Simulation summary

At the r2SCAN meta-GGA level, Ni3In4 [C2/m] shows a compression modulus of 89 GPa.

At the r2SCAN meta-GGA level, BeCu7Sc4 [P-3m1] shows a compression modulus of 114 GPa.

At the r2SCAN meta-GGA level, Os3Ti2Si [P-3m1] shows a compression modulus of 285 GPa.

At the r2SCAN meta-GGA level, Nb3BiNa9K3O16 [R3m] shows a compression modulus of 57 GPa.

According to r2SCAN meta-GGA, GaCsSe2-mC64 has a compression modulus of 25 GPa.

At the r2SCAN meta-GGA level, Ca2P2O7·H2O [P2_1/c] shows a compression modulus of 45 GPa.

At the r2SCAN meta-GGA level, Al2BeY2O7 [P-42_1m] shows a compression modulus of 144 GPa.

At the r2SCAN+U+rVV10 level, Tl2Cu3SnO6 [P-3m1] shows a compression modulus of 49 GPa.

According to r2SCAN meta-GGA, Fe6Sn2B [P-62m] has a compression modulus of 130 GPa.

At the r2SCAN meta-GGA level, GdBiO3 [P21/m] shows a compression modulus of 70 GPa.

According to r2SCAN meta-GGA, MnHf2N4 [Pnnm] has a compression modulus of 224 GPa.

According to r2SCAN+U, Mo9CoNa20O40 [I-4] has a compression modulus of 60 GPa.

At the r2SCAN+rVV10 level, ScP [F-43m] shows a compression modulus of 69 GPa.

According to r2SCAN meta-GGA, Nb2Hf7RbN10 [R-3m] has a compression modulus of 226 GPa.

At the r2SCAN meta-GGA level, Al2Au6Cu [Fmmm] shows a compression modulus of 145 GPa.

According to r2SCAN+rVV10, Sn4In2Pd6Cs3 [P-3m1] has a compression modulus of 12 GPa.

According to r2SCAN meta-GGA, Ag2ThAs2 [P-3m1] has a compression modulus of 87 GPa.

According to DFT (PBEsol), KBa3Ir2Ta2O12 [Pn-3m] has a compression modulus of 196 GPa.

At the r2SCAN+rVV10 level, Al2Mg2S5 [P-3m1] shows a compression modulus of 47 GPa.

At the r2SCAN meta-GGA level, Ga4Sn3Ta3S20 [P1] shows a compression modulus of 21 GPa.

According to r2SCAN+rVV10, InLaSrS4 [P2_1] has a compression modulus of 43 GPa.

At the r2SCAN+D4 level, TiTe5 [Cmcm] shows a compression modulus of 24 GPa.

According to r2SCAN+rVV10, Zn2MgTe3 [I-4m2] has a compression modulus of 47 GPa.

At the r2SCAN meta-GGA level, TiGe2O6 [C2] shows a compression modulus of 24 GPa.

At the r2SCAN+rVV10 level, Al2LiO2N [Cmc2_1] shows a compression modulus of 133 GPa.

At the DFT (PBEsol) level, Hf4CaN6 [Cmcm] shows a compression modulus of 194 GPa.

At the r2SCAN+rVV10 level, GeSbTe3 [R3m] shows a compression modulus of 33 GPa.

At the r2SCAN meta-GGA level, Au2InAl2Sn [P4/nmm] shows a compression modulus of 88 GPa.

According to r2SCAN meta-GGA, CoFeP [F-43m] has a compression modulus of 190 GPa.

At the r2SCAN meta-GGA level, IrB2 [Pmmn] shows a compression modulus of 290 GPa.

At the r2SCAN meta-GGA level, Y4CoIr3Al4 [Pm] shows a compression modulus of 116 GPa.

According to r2SCAN meta-GGA, Ta2Te2O11 [Imm2] has a compression modulus of 104 GPa.